InAl5As6 (C2), neutral As-on-In antisite, 48-atom cell by DFT-HSE06 -> theoretical largest gap near EF 0.974 eV, theoretical energy gap between occupied and unoccupied states 0.974 eV
Cd3Zn2S3Te2 (Cm), (010) face, 6.3 Å thick layer by DFT-HSE06 -> theoretical band-gap energy 2.7 eV
TiWN2 (P3m1) by DFT-PBEsol -> density of states within about 0.4 eV of the Fermi energy 0.571 states/eV per atom
Zr3Co2Au (P4/mmm), neutral Zr vacancy (13-fold site), 24-atom cell by DFT-r2SCAN -> density of states within about 0.4 eV of the Fermi energy 0.661 states/eV per atom, DOS spin polarization near EF 26.15 %, net spin magnetic moment per cell 7.912 μB, maximum spin magnetic moment on a single atom 1.360 μB
Pb6S5Te (C2/m), neutral Pb vacancy (VPb) (site 1 of 2), supercell size: 36 atoms by DFT-r2SCAN -> average displacement of first-nearest-neighbor atoms away from the defect site 0.116 Å, maximum displacement of a host atom from its unrelaxed position 0.269 Å
Sc2O (I41/amd), (110) surface, 10.8 Å film by HSE12s -> theoretical band-gap energy 0.0 eV
SiSn (Pmna), substitutional Ga on the Sn site (GaSn), substituted fraction x = 1/16 by MS-B86bl (remark: doubtful: it includes the strain energy of another functional's geometry) -> substitutional energy -0.4 eV
Cs2UBr6 (Fm-3m) by PBEsol+SOC (remark: doubtful) -> theoretical band-gap energy 0.0 eV
BaRh2Zn (R-3m), (11-20) face, 6.6 Å thick layer by DFT-r2SCAN -> E_surf 1.1 J m-2
AgCuSn (F-43m), substitutional Pb on the Ag site (PbAg), substituted fraction x = 1/8 by optPBE-vdW (remark: doubtful: it includes the strain energy of another functional's geometry) -> substitutional energy 0.2 eV
BaAgBiS3 (P2_1/m), (010) face, 8.2 Å thick layer by optB88-vdW -> theoretical direct band gap 1.519 eV
CaO4Cl2, neutral O vacancy in a sheet, 28-atom cell, from the pure elements by optB88-vdW -> E_form 0.3 eV
CoNi2Cu (R-3m), (11-20) face, 4.9 Å thick layer by BEEF-vdW (remark: doubtful: it includes the strain energy of another functional's geometry) -> E_surf 2.1 J m-2
InCrS3 (Cmc21), sheet, 2 layers by MS1 -> IP 6.3 eV
Y3IrPdAgIn3 (P3), substitutional Mg on the In site (MgIn), substituted fraction x = 1/9 by DFT-PBEsol -> substitutional energy 0.5 eV
Ti2CO (I4_1/amd), (110) face, 4.5 Å thick layer by vdW-DF2 (remark: doubtful: it includes the strain energy of another functional's geometry) -> E_surf 2.6 J m-2
CeNiSb2 (P4/nmm), (100) surface, 13.0 Å film by DFT-PBEsol -> workfunction 3.9 eV
Ga5Al3N6P2 (Cm), Sn substituting for P (next to 3 Al and 1 Ga), 1 in 4 by DFT-r2SCAN -> cell parameter a 12.78 Å, b lattice parameter 3.284 Å, c lattice constant 11.75 Å, average nearest-neighbor distance at the 4-coordinate dopant site 2.424 Å, lattice volume change on a per-atom basis 2.902 %
Hf3ZrS6Se2 (P3m1), neutral S vacancy (site 3 of 6), 48-atom cell, from the pure elements by r²SCAN+D3(BJ) -> E_form 4.7 eV
Ti6Rh7Al16 (Fm-3m), neutral Rh antisite on the Ti site (RhTi), supercell size: 29 atoms by DFT-r2SCAN -> average displacement of first-nearest-neighbor atoms away from the defect site 0.021 Å, maximum displacement of a host atom from its unrelaxed position 0.184 Å
Li3TaSSe3 (R3m), Cl substituting for Se, 1 in 12 by DFT-PBEsol -> substitutional energy 0.5 eV
MnRuSe2 (P-4m2), 2D sheet, 2-layer stack by HSE06+D3(BJ) (remark: doubtful) -> maximum spin magnetic moment on a single atom 3.836 μB
Co3Pt4Ni (I4/mmm), (100) face, 9.4 Å thick layer by AM05 -> density of states within about 0.2 eV of the Fermi energy 1.441 states/eV per atom, DOS spin polarization near EF -67.79 %, maximum spin magnetic moment on a single atom 2.071 μB
Cu4As (I4/m), (110) face, 4.1 Å thick layer by r²SCAN+D3(BJ) -> workfunction 4.3 eV